r2SCAN molecular dynamics predicts that the recoil ejection of TiCl from the surface of initially clean TiN(100) with 5.6 Cl atoms added per nm² (0.71 nm² cell, 0 K, one simulation of a 8.294 eV kick along the outward normal to the whole TiCl unit, which is anchored by 5 Ti-N bonds and whose Ti sits 2.25 Å below the top atom) has a kinetic energy of the TiCl along the normal (at 157.31 fs) of 0.63 eV.